Relaxed structures from a DFT study of these cases:
- an O vacancy with added F near the interface of orthorhombic Hf0.5Zr0.5O2(100) on amorphous SiO2
- an O vacancy near the interface of orthorhombic Hf0.5Zr0.5O2(100) on amorphous SiO2

They can include metastable forms and reference structures, such as a clean host or a free molecule. Learned potentials proposed many of the starting structures, and made any amorphous part.

A periodic cell (FHf25O173Si37Zr25, charge +1), relaxed in HSE06:
261
Lattice="11.3069 0 0 0.0483 11.343 0 0 0 25.8547" pbc="T T T"
O 9.681 7.997 0.022
O 11.194 10.275 0.053
O 6.741 1.079 0.185
O 2.874 6.015 0.173
O 4.957 7.656 0.226
O 9.307 1.905 0.295
O 0.331 6.789 0.33
O 7.266 8.856 0.268
O 4.898 4.148 0.429
O 2.448 10.932 0.376
Hf 1.082 4.974 0.931
Zr 2.419 1.845 0.953
Zr 9.109 4.133 0.961
Hf 3.56 9.298 1.026
Zr 11.283 8.61 1.194
Zr 4.643 5.861 1.3
Zr 6.832 10.703 1.281
Hf 10.463 0.622 1.438
Hf 5.916 2.793 1.374
Hf 8.226 7.411 1.417
O 4.242 1.63 1.8
O 8.791 10.76 1.763
O 10.904 3.729 1.855
O 6.576 6.236 1.909
O 1.854 8.479 1.881
O 7.686 3.349 2.449
O 2.016 3.428 2.446
O 5.324 10.112 2.414
O 0.927 1.115 2.468
O 8.877 5.63 2.609
O 4.162 7.939 2.639
O 9.906 7.95 2.571
O 3.224 5.61 2.685
O 11.034 10.251 2.688
O 6.479 1.041 2.756
O 0.707 6.167 2.943
O 5.296 4.05 3.025
O 7.491 8.711 2.975
O 3.014 10.77 3.046
O 9.79 1.644 3.116
Zr 4.593 0.523 3.617
Zr 0.254 2.867 3.62
Zr 2.413 7.365 3.578
Zr 7.045 5.134 3.663
Zr 9.272 9.731 3.712
Hf 7.947 1.832 4.029
Hf 3.427 4.081 4.015
Hf 10.314 6.311 4.014
Hf 5.652 8.61 3.958
Hf 1.256 10.909 3.983
O 3.516 2.009 4.481
O 10.342 4.267 4.538
O 5.818 6.556 4.528
O 1.249 8.815 4.5
O 8.11 11.123 4.542
O 0.517 1.307 5.038
O 5.081 10.354 5.036
O 7.298 3.583 5.076
O 2.739 5.848 5.127
O 9.585 8.126 5.064
O 1.683 3.573 5.24
O 8.46 5.856 5.249
O 3.906 8.118 5.22
O 10.726 10.401 5.272
O 6.201 1.309 5.354
O 4.689 4.303 5.721
O 0.178 6.555 5.726
O 6.972 8.823 5.676
O 2.48 11.111 5.722
O 9.177 2.051 5.766
Zr 4.441 6.383 6.215
Zr 2.308 1.819 6.292
Zr 9.099 4.095 6.304
Zr 0.111 8.661 6.265
Zr 6.864 10.902 6.291
Hf 10.371 0.647 6.615
Hf 8.222 7.497 6.563
Hf 3.661 9.71 6.613
Hf 5.85 2.893 6.673
Hf 1.33 5.147 6.672
F 6.401 6.246 7.083
O 1.947 8.579 7.133
O 4.132 1.781 7.21
O 10.919 4.028 7.2
O 8.685 10.845 7.181
O 0.829 1.155 7.602
O 9.932 7.977 7.637
O 7.623 3.466 7.735
O 3.124 5.679 7.68
O 5.416 10.253 7.661
O 4.307 7.97 7.812
O 11.044 10.239 7.828
O 1.974 3.416 7.945
O 8.693 5.757 7.858
O 6.524 1.185 7.99
O 7.535 8.565 8.292
O 9.778 1.771 8.425
O 5.256 4.012 8.414
O 0.759 6.293 8.352
O 3.08 10.836 8.37
Zr 2.516 7.45 8.878
Zr 9.236 9.75 8.892
Zr 4.755 0.651 8.977
Zr 0.182 2.89 8.967
Zr 6.971 5.169 9.02
Hf 10.212 6.418 9.187
Hf 1.231 10.838 9.154
Hf 5.725 8.724 9.276
Hf 7.95 1.917 9.363
Hf 3.429 4.041 9.352
O 5.745 6.618 9.632
O 1.228 8.785 9.646
O 10.309 4.362 9.832
O 3.549 1.987 9.998
O 8.308 11.286 9.963
O 0.641 1.228 10.116
O 2.749 5.836 10.244
O 9.615 8.158 10.218
O 5.178 10.478 10.25
O 7.324 3.707 10.431
O 8.436 5.966 10.435
O 10.725 10.385 10.366
O 3.918 8.203 10.496
O 6.208 1.464 10.644
O 1.618 3.555 10.632
O 7.048 8.974 10.911
O 4.697 4.328 11.034
O 11.323 6.561 11.009
O 2.283 10.864 11.115
O 9.175 2.22 11.158
Zr 4.465 6.419 11.429
Zr 0.144 8.671 11.444
Zr 2.188 1.562 11.526
Zr 9.071 4.282 11.537
Hf 10.013 0.421 11.682
Zr 6.749 10.974 11.693
Hf 8.249 7.578 11.835
Hf 1.251 5.283 11.858
Hf 5.909 3.054 12.14
O 6.392 6.416 12.13
O 1.846 8.244 12.255
Hf 3.365 9.521 12.314
O 10.886 4.005 12.528
O 0.291 1.498 12.614
O 8.471 11.131 12.583
O 3.033 5.832 12.823
O 9.904 8.203 12.873
O 10.982 10.339 12.944
O 3.485 1.01 12.964
O 8.784 5.83 13.005
O 4.625 7.779 13.141
O 5.177 10.412 13.085
O 6.096 1.28 13.152
O 7.457 3.842 13.232
O 1.905 3.293 13.28
Si 0.298 2.881 13.43
Si 6.111 7.278 13.546
O 7.291 8.327 13.503
O 4.535 3.436 13.572
Si 4.798 0.521 13.794
O 0.829 5.873 13.766
Si 10.349 9.288 14.024
Si 7.809 5.189 14.157
O 2.708 9.878 14.158
Si 2.304 6.144 14.319
Si 3.173 3.523 14.397
O 6.479 6.064 14.591
O 0.325 8.72 14.803
O 11.038 2.679 14.875
O 9.218 9.599 15.132
O 2.913 4.909 15.171
O 2.564 7.466 15.179
Si 1.887 8.944 15.176
O 4.756 0.677 15.415
O 2.869 2.364 15.482
O 8.67 5.01 15.5
O 0.358 0.297 15.99
Si 11.055 1.768 16.211
Si 4.103 1.835 16.381
O 5.059 3.151 16.539
O 9.52 7.359 16.457
O 9.503 1.579 16.605
Si 9.223 8.948 16.636
Si 9.401 5.777 16.742
O 1.798 9.562 16.685
O 10.791 5.008 17.053
Si 0.56 10.496 17.153
O 0.536 2.637 17.319
O 7.489 3.066 17.331
O 7.802 9.156 17.434
O 10.469 9.678 17.388
Si 6.033 3.581 17.759
O 3.671 1.398 17.882
Si 8.692 2.164 17.87
Si 11.072 3.812 18.126
O 6.091 5.156 18.15
O 8.626 5.576 18.126
O 0.873 11.318 18.511
O 8.083 0.936 18.703
O 9.727 3.094 18.707
Si 7.083 8.92 18.901
Si 7.324 5.812 19.014
O 5.546 2.752 19.054
O 5.47 9.069 19.191
O 0.647 4.331 19.345
O 7.303 7.383 19.296
Si 4.243 1.85 19.35
O 1.269 6.894 19.697
O 7.801 9.953 19.914
Si 8.456 0.055 19.999
Si 0.322 10.938 19.983
O 4.697 0.539 20.148
O 0.561 9.364 20.082
O 10.078 11.238 20.103
O 3.285 2.661 20.391
O 7.451 5.065 20.431
Si 1.15 5.431 20.38
O 3.088 8.708 20.41
Si 1.553 8.224 20.577
Si 4.691 8.793 20.609
O 2.617 5.09 20.926
O 0.998 0.423 21.147
O 5.067 4.359 21.228
O 7.997 0.869 21.291
Si 3.556 3.902 21.43
O 5.201 7.449 21.361
Si 4.683 0.163 21.725
Si 6.574 4.612 21.703
O 0.179 5.522 21.679
O 5.049 9.936 21.704
O 1.079 7.935 22.104
O 7.213 3.249 22.264
O 3.264 0.429 22.393
Si 7.239 1.656 22.438
Si 1.69 0.643 22.57
O 5.752 1.043 22.556
O 6.498 5.763 22.844
Si 0.453 6.624 22.838
Si 5.474 7.019 22.897
O 3.348 3.663 23.027
O 1.379 2.115 23.171
O 4.098 6.682 23.666
O 10.404 6.779 23.699
O 1.229 10.915 23.687
O 8.083 1.41 23.804
O 6.187 8.214 23.756
O 1.612 6.216 23.876
Si 2.492 2.845 24.132
Si 2.834 6.941 24.667
O 3.301 1.749 24.984
O 2.674 8.471 25.168
Si 7.928 1.918 25.298
Si 10.186 6.455 25.284
Si 5.896 8.681 25.253
Si 1.138 11.107 25.268
O 1.858 3.583 25.492
O 10.671 4.806 25.537
O 5.221 10.105 25.641
O 7.44 3.417 25.67
O 0.591 1.228 25.8
O 8.641 5.91 25.851

A periodic cell (FHf25O173Si37Zr25, net moment 1 μB), relaxed in HSE06:
261
Lattice="11.3069 0 0 0.0483 11.343 0 0 0 25.8547" pbc="T T T"
O 8.637 5.911 -0.002
O 9.679 7.995 0.026
O 11.193 10.268 0.051
O 6.738 1.079 0.182
O 2.873 6.014 0.173
O 4.951 7.653 0.229
O 9.305 1.906 0.29
O 0.336 6.794 0.325
O 7.262 8.857 0.266
O 4.897 4.156 0.422
O 2.445 10.936 0.372
Zr 2.408 1.848 0.958
Zr 9.101 4.139 0.975
Hf 1.081 4.981 0.952
Hf 3.558 9.312 1.055
Zr 11.283 8.608 1.204
Zr 4.636 5.863 1.314
Zr 6.825 10.703 1.288
Hf 10.456 0.624 1.441
Hf 5.908 2.799 1.373
Hf 8.219 7.413 1.424
O 4.235 1.633 1.788
O 8.784 10.765 1.757
O 10.898 3.729 1.855
O 6.571 6.242 1.909
O 1.852 8.477 1.885
O 7.676 3.349 2.444
O 2.008 3.426 2.438
O 5.31 10.104 2.405
O 0.925 1.113 2.459
O 8.867 5.635 2.615
O 4.154 7.928 2.642
O 9.9 7.951 2.573
O 3.203 5.606 2.681
O 11.024 10.254 2.686
O 6.467 1.038 2.754
O 0.694 6.167 2.932
O 5.29 4.067 3.012
O 7.48 8.721 2.97
O 3.008 10.758 3.015
O 9.784 1.648 3.108
Zr 4.581 0.52 3.618
Zr 0.253 2.867 3.626
Zr 2.411 7.364 3.599
Zr 7.027 5.151 3.682
Zr 9.262 9.729 3.716
Hf 7.939 1.838 4.029
Hf 3.431 4.081 4.025
Hf 10.312 6.314 4.026
Hf 5.638 8.6 3.974
Hf 1.254 10.907 3.979
O 3.512 2.011 4.459
O 10.342 4.271 4.531
O 5.806 6.567 4.531
O 1.23 8.817 4.491
O 8.111 11.129 4.537
O 0.508 1.3 5.021
O 5.086 10.362 5.027
O 7.297 3.589 5.069
O 2.724 5.82 5.12
O 9.566 8.128 5.063
O 1.679 3.562 5.236
O 3.864 8.146 5.211
O 6.202 1.317 5.347
O 8.46 5.856 5.254
O 10.721 10.4 5.268
O 4.684 4.282 5.717
O 0.191 6.566 5.718
O 6.967 8.827 5.676
O 2.513 11.136 5.678
O 9.172 2.053 5.756
Zr 2.304 1.818 6.292
Zr 9.104 4.095 6.308
Zr 4.377 6.393 6.27
Zr 0.095 8.669 6.268
Zr 6.856 10.909 6.29
Hf 10.353 0.641 6.612
Hf 8.203 7.493 6.572
Hf 3.657 9.733 6.615
Hf 5.848 2.901 6.671
Hf 1.356 5.146 6.681
F 6.391 6.247 7.098
O 4.139 1.781 7.195
O 10.921 4.024 7.19
O 1.891 8.786 7.171
O 8.665 10.838 7.179
O 0.817 1.125 7.57
O 9.925 7.965 7.635
O 7.64 3.461 7.73
O 5.419 10.257 7.661
O 3.201 5.501 7.775
O 4.317 7.979 7.809
O 10.989 10.245 7.836
O 1.958 3.366 7.947
O 8.689 5.752 7.859
O 6.537 1.181 7.984
O 0.753 6.274 8.331
O 7.527 8.555 8.3
O 9.773 1.762 8.413
O 5.293 3.953 8.45
O 3.098 10.892 8.366
Zr 2.501 7.385 8.773
Zr 9.217 9.741 8.899
Zr 4.764 0.665 8.968
Zr 0.184 2.862 8.957
Zr 6.961 5.163 9.017
Hf 1.239 10.768 9.118
Hf 10.205 6.41 9.184
Hf 5.708 8.723 9.286
Hf 7.952 1.924 9.357
Hf 3.428 4.038 9.36
O 5.739 6.609 9.635
O 1.222 8.747 9.649
O 10.311 4.352 9.818
O 3.565 1.973 10.018
O 8.319 11.291 9.972
O 0.663 1.185 10.081
O 9.614 8.146 10.217
O 5.197 10.494 10.244
O 2.744 5.83 10.277
O 7.338 3.705 10.438
O 8.44 5.962 10.432
O 10.726 10.363 10.367
O 3.967 8.219 10.537
O 6.227 1.47 10.647
O 1.612 3.537 10.626
O 7.062 8.979 10.915
O 4.708 4.327 11.041
O 11.314 6.539 11.011
O 9.197 2.216 11.143
O 2.285 10.827 11.109
Zr 4.459 6.424 11.433
Zr 0.161 8.649 11.43
Zr 2.189 1.526 11.498
Zr 9.088 4.277 11.522
Hf 10.012 0.405 11.667
Zr 6.754 10.976 11.689
Hf 1.268 5.277 11.847
Hf 8.252 7.573 11.832
Hf 5.913 3.054 12.131
O 6.398 6.413 12.131
O 1.851 8.221 12.273
Hf 3.371 9.498 12.302
O 10.892 3.998 12.524
O 0.293 1.489 12.593
O 8.474 11.135 12.59
O 3.044 5.815 12.84
O 9.906 8.198 12.872
O 10.989 10.337 12.944
O 3.47 0.992 12.966
O 8.793 5.82 13.002
O 6.085 1.273 13.147
O 5.177 10.401 13.08
O 7.464 3.828 13.236
O 4.628 7.76 13.172
O 1.911 3.285 13.273
Si 0.306 2.869 13.411
O 7.299 8.314 13.514
O 4.54 3.422 13.58
Si 6.119 7.265 13.551
Si 4.79 0.508 13.783
O 0.83 5.864 13.763
Si 10.353 9.285 14.014
Si 7.818 5.177 14.148
O 2.718 9.86 14.166
Si 2.302 6.132 14.322
Si 3.172 3.516 14.389
O 6.492 6.048 14.595
O 0.321 8.721 14.812
O 11.05 2.667 14.861
O 9.222 9.597 15.128
O 2.905 4.894 15.179
O 2.551 7.449 15.197
Si 1.889 8.933 15.175
O 4.755 0.666 15.41
O 2.868 2.357 15.481
O 8.681 5 15.498
O 0.361 0.293 15.991
Si 11.063 1.766 16.2
Si 4.104 1.825 16.37
O 5.063 3.139 16.538
O 9.517 7.356 16.463
O 9.509 1.581 16.599
Si 9.224 8.947 16.627
Si 9.402 5.773 16.737
O 1.796 9.554 16.689
O 10.794 5.01 17.058
Si 0.559 10.489 17.149
O 0.538 2.637 17.313
O 7.493 3.06 17.334
O 7.801 9.157 17.43
O 10.465 9.678 17.39
Si 6.034 3.572 17.755
O 3.673 1.394 17.877
Si 8.699 2.16 17.865
Si 11.076 3.81 18.123
O 6.09 5.148 18.147
O 8.625 5.568 18.122
O 0.867 11.317 18.509
O 8.093 0.93 18.7
O 9.732 3.089 18.706
Si 7.082 8.917 18.895
Si 7.324 5.807 19.008
O 5.549 2.746 19.053
O 5.47 9.065 19.191
Si 4.242 1.847 19.345
O 0.645 4.327 19.348
O 7.302 7.38 19.286
O 1.267 6.89 19.698
O 7.799 9.95 19.912
Si 8.457 0.051 19.999
Si 0.323 10.936 19.983
O 4.693 0.535 20.144
O 0.566 9.363 20.077
O 10.077 11.229 20.112
O 3.285 2.66 20.386
O 7.448 5.068 20.43
Si 1.149 5.428 20.382
O 3.09 8.699 20.413
Si 1.552 8.221 20.578
Si 4.693 8.79 20.612
O 2.619 5.088 20.919
O 0.997 0.423 21.146
O 5.066 4.356 21.226
O 7.993 0.868 21.288
Si 3.554 3.899 21.43
O 5.206 7.449 21.364
Si 4.679 0.164 21.723
Si 6.571 4.613 21.703
O 0.182 5.52 21.682
O 5.047 9.937 21.702
O 1.068 7.936 22.101
O 7.214 3.249 22.255
O 3.26 0.429 22.387
Si 7.237 1.656 22.438
O 5.748 1.046 22.548
Si 1.686 0.646 22.573
O 6.496 5.763 22.843
Si 0.452 6.624 22.845
Si 5.471 7.02 22.905
O 3.342 3.662 23.024
O 1.375 2.121 23.163
O 4.094 6.684 23.664
O 10.402 6.776 23.702
O 1.224 10.918 23.686
O 8.077 1.413 23.803
O 6.182 8.215 23.76
O 1.618 6.224 23.872
Si 2.483 2.85 24.137
Si 2.834 6.949 24.677
O 3.292 1.748 24.977
O 2.675 8.478 25.17
Si 7.924 1.92 25.302
Si 10.185 6.455 25.292
Si 5.888 8.681 25.261
Si 1.134 11.105 25.271
O 1.851 3.587 25.492
O 10.669 4.811 25.547
O 5.215 10.107 25.641
O 7.436 3.419 25.665
O 0.583 1.227 25.793

A periodic cell (FHf25O173Si37Zr25, charge -1), relaxed in HSE06:
261
Lattice="11.3069 0 0 0.0483 11.343 0 0 0 25.8547" pbc="T T T"
O 9.688 7.987 0.027
O 2.887 6.008 0.135
O 11.202 10.254 0.055
O 6.752 1.069 0.186
O 4.959 7.652 0.219
O 9.32 1.896 0.28
O 0.357 6.798 0.309
O 7.272 8.861 0.259
O 4.92 4.155 0.396
O 2.453 10.935 0.365
Zr 2.405 1.842 0.963
Zr 9.109 4.136 0.978
Hf 1.105 4.992 0.976
Hf 3.569 9.326 1.072
Zr 11.287 8.597 1.213
Zr 4.641 5.857 1.298
Zr 6.84 10.696 1.309
Hf 5.912 2.796 1.365
Hf 8.216 7.413 1.423
Hf 10.461 0.617 1.45
O 4.238 1.635 1.777
O 10.908 3.734 1.85
O 8.799 10.762 1.758
O 6.568 6.252 1.901
O 1.86 8.476 1.882
O 7.673 3.343 2.433
O 2.008 3.412 2.428
O 5.304 10.095 2.398
O 0.934 1.101 2.455
O 3.161 5.592 2.615
O 8.851 5.633 2.605
O 4.164 7.912 2.639
O 9.893 7.95 2.574
O 11.038 10.24 2.696
O 6.464 1.029 2.757
O 0.681 6.179 2.922
O 5.284 4.091 2.98
O 7.481 8.739 2.959
O 3.009 10.744 2.993
O 9.788 1.649 3.097
Zr 4.569 0.518 3.624
Zr 0.255 2.869 3.634
Zr 2.427 7.357 3.589
Zr 7.013 5.162 3.69
Zr 9.284 9.721 3.743
Hf 7.943 1.844 4.031
Hf 3.436 4.083 4.005
Hf 10.287 6.307 4.017
Hf 5.645 8.604 3.984
Hf 1.26 10.904 3.997
O 3.529 2.033 4.438
O 10.316 4.257 4.502
O 5.79 6.577 4.518
O 1.269 8.791 4.528
O 8.138 11.135 4.537
O 0.514 1.297 4.999
O 5.114 10.378 5.017
O 7.297 3.593 5.051
O 2.746 5.803 5.056
O 9.568 8.128 5.072
O 1.68 3.577 5.215
O 3.861 8.193 5.214
O 6.218 1.329 5.343
O 8.446 5.861 5.252
O 10.768 10.371 5.279
O 2.577 11.181 5.633
O 4.69 4.297 5.702
O 0.116 6.517 5.71
O 6.975 8.828 5.67
O 9.174 2.049 5.751
Zr 2.309 1.849 6.291
Zr 9.122 4.093 6.309
Zr 4.314 6.425 6.279
Zr 0.167 8.575 6.287
Zr 6.865 10.924 6.288
Hf 10.354 0.615 6.605
Hf 8.207 7.497 6.584
Hf 3.678 9.787 6.637
Hf 5.853 2.925 6.66
Hf 1.392 5.212 6.683
F 6.354 6.269 7.097
O 4.162 1.806 7.172
O 10.917 4.021 7.181
O 8.654 10.832 7.181
O 1.844 9.123 7.344
O 0.818 1.119 7.515
O 7.648 3.475 7.722
O 9.938 7.952 7.652
O 5.438 10.265 7.653
O 3.257 5.467 7.809
O 4.26 8.011 7.813
O 1.976 3.363 7.937
O 8.664 5.764 7.865
O 10.936 10.257 7.857
O 6.566 1.192 7.974
O 7.524 8.551 8.309
O 9.781 1.759 8.406
O 0.705 6.186 8.394
O 3.153 10.999 8.381
O 5.309 3.929 8.467
Zr 2.422 7.354 8.659
Zr 0.197 2.859 8.927
Zr 9.22 9.742 8.91
Zr 4.793 0.718 8.965
Zr 6.936 5.173 9.017
Hf 1.276 10.668 9.055
Hf 10.171 6.404 9.206
Hf 7.971 1.943 9.349
Hf 5.701 8.735 9.3
Hf 3.425 4.061 9.38
O 5.719 6.627 9.639
O 1.192 8.678 9.679
O 10.278 4.332 9.812
O 0.73 1.162 10.002
O 8.348 11.304 9.992
O 3.609 2.005 10.057
O 9.597 8.153 10.241
O 5.25 10.537 10.212
O 2.74 5.87 10.283
O 7.34 3.715 10.435
O 8.417 5.968 10.444
O 10.749 10.356 10.376
O 6.254 1.491 10.645
O 1.605 3.549 10.607
O 4.042 8.293 10.645
O 7.06 8.986 10.929
O 4.718 4.358 11.045
O 11.268 6.527 11.049
O 2.288 10.785 11.093
O 9.194 2.215 11.15
Zr 2.184 1.486 11.447
Zr 0.151 8.643 11.448
Zr 9.09 4.277 11.516
Zr 4.443 6.462 11.451
Hf 9.987 0.391 11.651
Zr 6.75 10.986 11.685
Hf 1.264 5.283 11.835
Hf 8.237 7.576 11.849
Hf 5.91 3.064 12.107
O 6.385 6.426 12.149
O 1.838 8.22 12.313
Hf 3.352 9.505 12.342
O 0.292 1.483 12.54
O 10.893 3.994 12.512
O 8.466 11.128 12.605
O 3.031 5.814 12.848
O 9.891 8.201 12.895
O 3.434 0.934 12.967
O 8.789 5.815 13.011
O 10.978 10.346 12.959
O 6.058 1.274 13.129
O 5.182 10.389 13.084
O 7.455 3.818 13.239
O 1.911 3.273 13.259
O 4.611 7.737 13.252
Si 0.311 2.852 13.372
O 7.294 8.301 13.547
O 4.529 3.401 13.57
Si 6.11 7.254 13.582
Si 4.774 0.499 13.772
O 0.817 5.851 13.767
Si 10.338 9.297 14.022
Si 7.816 5.163 14.148
O 2.713 9.848 14.229
Si 2.285 6.125 14.326
Si 3.162 3.51 14.373
O 6.495 6.028 14.614
O 11.053 2.638 14.822
O 0.294 8.737 14.847
O 9.2 9.61 15.135
O 2.898 4.882 15.175
O 2.504 7.427 15.238
Si 1.865 8.921 15.215
O 4.753 0.662 15.404
O 2.865 2.356 15.478
O 8.683 4.984 15.502
O 0.351 0.282 15.986
Si 11.069 1.765 16.173
Si 4.101 1.82 16.36
O 5.072 3.125 16.543
O 9.491 7.357 16.47
O 9.515 1.596 16.58
Si 9.198 8.949 16.624
Si 9.395 5.77 16.733
O 1.759 9.541 16.737
O 10.797 5.026 17.06
Si 0.522 10.492 17.16
O 0.546 2.65 17.276
O 7.498 3.039 17.362
O 7.771 9.158 17.423
O 10.425 9.685 17.405
Si 6.037 3.553 17.764
O 3.666 1.393 17.873
Si 8.724 2.15 17.865
Si 11.091 3.813 18.105
O 8.624 5.554 18.123
O 6.089 5.129 18.156
O 0.738 0.021 18.507
O 8.16 0.899 18.696
O 9.757 3.083 18.701
Si 7.067 8.91 18.887
Si 7.323 5.797 19.007
O 5.549 2.726 19.061
O 5.457 9.058 19.188
Si 4.233 1.838 19.343
O 0.665 4.32 19.333
O 7.293 7.372 19.271
O 1.279 6.882 19.686
O 7.782 9.938 19.91
Si 8.46 0.028 20.015
O 0.618 9.37 20.012
Si 0.316 10.936 19.991
O 4.67 0.521 20.142
O 10.067 11.161 20.211
O 3.287 2.658 20.389
O 7.451 5.069 20.435
Si 1.157 5.422 20.374
O 3.102 8.674 20.442
Si 1.556 8.215 20.564
Si 4.703 8.783 20.62
O 2.626 5.085 20.917
O 1.009 0.42 21.143
O 5.07 4.352 21.232
O 7.962 0.87 21.273
Si 3.557 3.896 21.436
O 5.244 7.449 21.361
Si 4.672 0.16 21.724
Si 6.574 4.613 21.71
O 0.184 5.52 21.669
O 5.06 9.937 21.703
O 1.014 7.956 22.071
O 7.219 3.249 22.259
O 3.256 0.411 22.394
Si 7.228 1.655 22.441
O 5.733 1.059 22.542
Si 1.684 0.643 22.579
Si 0.442 6.632 22.832
O 6.505 5.761 22.85
Si 5.488 7.027 22.909
O 3.34 3.662 23.026
O 1.377 2.122 23.158
O 4.101 6.699 23.642
O 10.398 6.765 23.697
O 1.213 10.915 23.684
O 8.072 1.399 23.798
O 1.63 6.254 23.834
O 6.196 8.223 23.76
Si 2.482 2.849 24.144
Si 2.841 6.965 24.663
O 3.291 1.743 24.971
O 2.687 8.489 25.163
Si 7.936 1.909 25.303
Si 10.195 6.448 25.295
Si 5.893 8.688 25.263
Si 1.136 11.096 25.275
O 1.853 3.586 25.496
O 10.682 4.815 25.552
O 5.221 10.111 25.642
O 7.451 3.41 25.652
O 0.585 1.219 25.788
O 8.643 5.907 25.85
